Computed values

* CaMn(PO$_4$)$_2$ (C2/m): r²SCAN+U density 3.41 g/cm³, energy above competing phases -2 meV/atom
* LiMn$_2$Si (F$\bar{4}$3m): r2SCAN density 4.75 g/cm³, energy above competing phases 55 meV/atom, cohesive energy 3.42 eV/atom, states at Fermi level 0.37 per eV per atom
* BaHg$_3$ZnTe$_5$ (P2$_1$2$_1$2$_1$): r²SCAN+rVV10 density 7.15 g/cm³, cohesive energy 2.46 eV/atom
* GeSi (P21): r2SCAN density 3.92 g/cm³, energy above competing phases 8 meV/atom, cohesive energy 4.26 eV/atom
* K$_2$AlF$_5$ (P4/mmm): r2SCAN density 2.59 g/cm³, energy above competing phases 10 meV/atom, cohesive energy 4.73 eV/atom [measured: K2AlF5 (K2AlF5-2, orthorhombic Pbcn): density 2.959 g/cm³ (single crystal, 293 K, X-ray density, single-crystal X-ray diffraction)]
* CoNi9 (Cmc21): r2SCAN density 9.19 g/cm³, energy above competing phases 39 meV/atom, cohesive energy 4.63 eV/atom, states at Fermi level 1.13 per eV per atom
* CsLa3SnTe3 (P21/m): r2SCAN density 5.50 g/cm³, energy above competing phases 14 meV/atom, cohesive energy 4.41 eV/atom
* Sn$_2$P$_2$S$_6$ (P$\bar{3}$1m), no spin: r²SCAN+rVV10 density 3.18 g/cm³, cohesive energy 3.59 eV/atom [measured: Sn2P2S6 (monoclinic, first modification): density 3.54 g/cm³]
* Co8N (Fm-3m): r2SCAN density 8.75 g/cm³, energy above competing phases 86 meV/atom, cohesive energy 4.65 eV/atom, states at Fermi level 0.77 per eV per atom
* ThHfO$_4$ (C2/c): r2SCAN density 9.69 g/cm³, energy above competing phases 52 meV/atom, cohesive energy 7.89 eV/atom
* HfTi$_2$N (Cmmm): r2SCAN density 8.08 g/cm³, energy above competing phases -28 meV/atom, cohesive energy 6.26 eV/atom, states at Fermi level 0.39 per eV per atom
* ScWB$_3$ (Cmcm): r2SCAN density 8.74 g/cm³, energy above competing phases 39 meV/atom, cohesive energy 6.84 eV/atom, states at Fermi level 0.16 per eV per atom
* Zn$_2$NiO$_4$ (P4$_1$22): r²SCAN+U density 6.01 g/cm³, energy above competing phases 35 meV/atom
* KHf$_2$S$_4$ (P2$_1$/m): PBEsol density 5.08 g/cm³, energy above competing phases -26 meV/atom, states at Fermi level 0.30 per eV per atom
* Sc3GeS2 (Immm): r2SCAN density 3.99 g/cm³, energy above competing phases -11 meV/atom, cohesive energy 5.41 eV/atom, states at Fermi level 0.29 per eV per atom
* LiGa$_5$S$_8$ (C2): r²SCAN+rVV10 density 3.51 g/cm³, energy above competing phases 2 meV/atom, cohesive energy 3.88 eV/atom
* CdInP2 (P-4m2): r²SCAN+rVV10 density 4.77 g/cm³, cohesive energy 2.81 eV/atom, states at Fermi level 0.458 per eV per atom
* monazite NdVO$_4$: r2SCAN density 5.37 g/cm³, energy above competing phases 32 meV/atom
* Cd$_3$Zn$_7$Al$_4$Se$_{15}$ (P1): r2SCAN density 4.84 g/cm³, energy above competing phases 35 meV/atom, cohesive energy 3.12 eV/atom
* Ti$_2$RuAu$_2$ (I4/mmm): r2SCAN density 12.36 g/cm³, energy above competing phases 112 meV/atom, cohesive energy 5.02 eV/atom, states at Fermi level 0.73 per eV per atom
* Cd$_3$O$_2$S (Cc): r2SCAN density 5.91 g/cm³, energy above competing phases 88 meV/atom, cohesive energy 2.99 eV/atom
* CrTi$_2$O$_6$ (I4$_1$/amd): r2SCAN density 4.05 g/cm³, energy above competing phases 60 meV/atom, cohesive energy 6.21 eV/atom, states at Fermi level 0.05 per eV per atom
* LiC32O4N2H33 (P1): r²SCAN+D4 density 1.40 g/cm³, energy above competing phases 196 meV/atom
* CaPd$_2$Ga (Fm$\bar{3}$m): r2SCAN density 7.71 g/cm³, energy above competing phases 201 meV/atom, cohesive energy 3.89 eV/atom, states at Fermi level 0.49 per eV per atom
* GeAs$_4$Te$_7$ (P$\bar{3}$m1): r²SCAN+rVV10 density 6.28 g/cm³, energy above competing phases 19 meV/atom, cohesive energy 2.80 eV/atom
* Na$_2$Y$_{14}$IrO$_{14}$I$_{14}$Br$_5$ (P$\bar{1}$): r2SCAN density 4.96 g/cm³, cohesive energy 5.27 eV/atom
* KTi10O2N9 (R-3m): r2SCAN density 5.13 g/cm³, energy above competing phases 14 meV/atom, cohesive energy 6.44 eV/atom, states at Fermi level 0.38 per eV per atom
* CsLi$_{17}$Nb$_{18}$O$_{36}$ (Pm): r2SCAN density 5.71 g/cm³, energy above competing phases 29 meV/atom, cohesive energy 5.97 eV/atom
* In$_2$AlSb$_3$ (P4$_2$/mnm): r²SCAN+rVV10 density 4.99 g/cm³, energy above competing phases 82 meV/atom, cohesive energy 3.04 eV/atom
* Zn$_2$Al (Pmma): r2SCAN density 5.84 g/cm³, energy above competing phases 43 meV/atom, cohesive energy 2.13 eV/atom, states at Fermi level 0.29 per eV per atom
* AlSb (P6$_3$mc): r2SCAN density 4.19 g/cm³, energy above competing phases -268 meV/atom, cohesive energy 3.34 eV/atom [measured: AlSb (zinc blende, F-43m): density 4.2775 g/cm³ (300 K, X-ray density); AlSb (zincblende, F-43m): cohesive energy 694 kJ/mol (298 K, atomization enthalpy from thermochemical data)]
* rutile-type OsO$_2$, no spin: r2SCAN density 11.59 g/cm³, cohesive energy 5.65 eV/atom, states at Fermi level 0.352 per eV per atom [measured: OsO2 (P42/mnm): cohesive energy 5.47 eV per atom (heats of formation); OsO2 (rutile, P42/mnm): density 11.4 g/cm³]